DFT results

monoclinic zirconium oxide (P2_1/c), yttrium replacing zirconium paired with chlorine replacing oxygen, charge -1, spin 1/2, on the O site with 3 Zr at a mean 2.09 Å, about C1 symmetry, nucleus: Zr with 6 O at 2.09 to 2.29 Å and 1 Cl at 2.46 Å, with the most spin by DD-PBE0 on HSE06 geometries (remark: not checked against measurements) → quadrupole interaction constant eQV_zz/h for zirconium-91 -27.8 MHz
ordered Hf0.5Zr0.5O2 (Pc), scandium replacing hafnium paired with lanthanum replacing zirconium, polar orthorhombic phase, Hf and Zr in alternate (001) planes, charge -1, spin 1/2, about C1 symmetry, nucleus: Zr with 7 O at 2.03 to 2.28 Å, 2.09 Å from the atom with the most spin by DD-PBE0 on HSE06 geometries (remark: this charge is never the stable one) → quadrupole interaction constant eQV_zz/h for zirconium-91 38.2 MHz, Voronoi spin population of the atom -0.015 electrons